Crystal	Case	Functional	Result
gaseous Al(C5Me5)Me	name: methyl(pentamethylcyclopentadienyl)aluminium	ωB97X-D3(BJ)	min. Al-C distance (centre to ligand) 2.000 angstrom; largest Al–C separation between centre and ligand 2.334 angstrom; C-Al-C5Me5 angle 129 degrees
gaseous AlMe2(CF3)	name: dimethyl(trifluoromethyl)aluminium	ωB97X-D3(BJ)	min. Al-C distance (centre to ligand) 1.939 angstrom; largest Al–C separation between centre and ligand 2.030 angstrom; minimum C-Al-C angle 116 deg; maximum bond angle θ(C-Al-C) 128 deg
gaseous AlMe2(CH2Ph)⁺	doublet, cation of: (benzyl)dimethylaluminium	ωB97X-D3(BJ)	min. Al-C distance (centre to ligand) 1.922 angstrom; largest Al–C separation between centre and ligand 2.196 angstrom; minimum C-Al-C angle 111 deg; maximum bond angle θ(C-Al-C) 138 deg
gaseous Al(CH3)2Cp	-	PBE0-D3(BJ)	r_min(Al–C) from the Al center to the ligand 1.972 angstrom; maximum aluminum-carbon bond distance, central atom to ligand 2.341 angstrom; IAO partial charge of the central Al atom 1.17 e; q(Al) from Bader analysis, central atom 2.33 e
gaseous AlMe3(CO)⁺	doublet, cation of: carbonyltrimethylaluminium	ωB97X-D3(BJ)	min. Al-C distance (centre to ligand) 1.924 angstrom; largest Al–C separation between centre and ligand 2.305 angstrom; minimum C-Al-C angle 95 deg; maximum bond angle θ(C-Al-C) 144 deg
gaseous Al(MeCp)Me2⁺	doublet, cation of: dimethyl(methylcyclopentadienyl)aluminium	ωB97X-D3(BJ)	min. Al-C distance (centre to ligand) 1.938 angstrom; largest Al–C separation between centre and ligand 2.625 angstrom; C–Al–C angle 127 deg; smallest C-Al-MeCp angle 109 degrees; largest C-Al-MeCp angle 124 degrees
gaseous AlMe2(OEt)⁺	doublet, cation of: ethoxodimethylaluminium	ωB97X-D3(BJ)	min. Al-C distance (centre to ligand) 1.931 angstrom; largest Al–C separation between centre and ligand 2.201 angstrom; R_Al–O 1.618 angstrom; C–Al–C angle 105 deg; minimum C-Al-O angle 110 deg; largest ∠C–Al–O 145 deg
gaseous AlMe2(vinyl)⁺	doublet, cation of: dimethyl(vinyl)aluminium	ωB97X-D3(BJ)	min. Al-C distance (centre to ligand) 1.915 angstrom; largest Al–C separation between centre and ligand 2.141 angstrom; minimum C-Al-C angle 106 deg; maximum bond angle θ(C-Al-C) 145 deg
gaseous Al(CH3CH(CH2)CH3)2(MeCp)	-	PBE0-D3(BJ)	r_min(Al–C) from the Al center to the ligand 1.982 angstrom; maximum aluminum-carbon bond distance, central atom to ligand 2.356 angstrom; IAO partial charge of the central Al atom 1.09 e; q(Al) from Bader analysis, central atom 2.31 e
gaseous AlMe3(OH2)	-	PBE0-D3(BJ)	shortest Al-C bond in the coordination sphere of the central atom 1.966 angstrom; longest aluminum-carbon distance from centre to ligand 1.978 angstrom; coordination bond length Al-O, central atom to ligand 2.061 angstrom; IAO partial charge of the central Al atom 1.12 e; Bader partial charge on the Al centre 2.35 e
gaseous AlMe3(C2H4)⁻	doublet, anion of: (ethylene)trimethylaluminium	ωB97X-D3(BJ)	min. Al-C distance (centre to ligand) 2.021 angstrom; largest Al–C separation between centre and ligand 2.909 angstrom; minimum C-Al-C angle 110 deg; maximum bond angle θ(C-Al-C) 111 deg; smallest C-Al-C2H4 angle 100 degrees; largest C-Al-C2H4 angle 124 degrees
gaseous AlMe2(CF3)⁻	doublet, anion of: dimethyl(trifluoromethyl)aluminium	ωB97X-D3(BJ)	min. Al-C distance (centre to ligand) 2.004 angstrom; largest Al–C separation between centre and ligand 2.085 angstrom; minimum C-Al-C angle 105 deg; maximum bond angle θ(C-Al-C) 113 deg
gaseous Al(MeCp)Me⁻	singlet, rearranged, anion of: methyl(methylcyclopentadienyl)aluminium	ωB97X-D3(BJ)	shortest Al–C interatomic distance 2.062 angstrom
gaseous Al(allyl)3	-	PBE0-D3(BJ)	shortest Al-C bond in the coordination sphere of the central atom 1.982 angstrom; longest aluminum-carbon distance from centre to ligand 3.829 angstrom; IAO partial charge of the central Al atom 1.07 e; Bader partial charge on the Al centre 2.28 e
gaseous Al(allyl)Me2	-	PBE0-D3(BJ)	shortest Al-C bond in the coordination sphere of the central atom 1.956 angstrom; longest aluminum-carbon distance from centre to ligand 2.472 angstrom; IAO partial charge of the central Al atom 1.10 e; Bader partial charge on the Al centre 2.29 e
gaseous AlMe2(CH2tBu)⁺	doublet, cation of: dimethyl(neopentyl)aluminium	ωB97X-D3(BJ)	min. Al-C distance (centre to ligand) 1.921 angstrom; largest Al–C separation between centre and ligand 2.213 angstrom; minimum C-Al-C angle 108 deg; maximum bond angle θ(C-Al-C) 139 deg